C4H10CaN2O10 (space group C2/c), holes | r²SCAN + SOC (remark: The holes are so heavy that they may hop rather than move in bands, which the calculation assumes) | highest power factor normalised by the relaxation time at 300 K: 3.6 ×10¹⁰ W/(m K² s) | highest power factor normalised by the relaxation time at 600 K: 2.7 ×10¹⁰ W/(m K² s) | highest power factor normalised by the relaxation time at 900 K: 2.4 ×10¹⁰ W/(m K² s)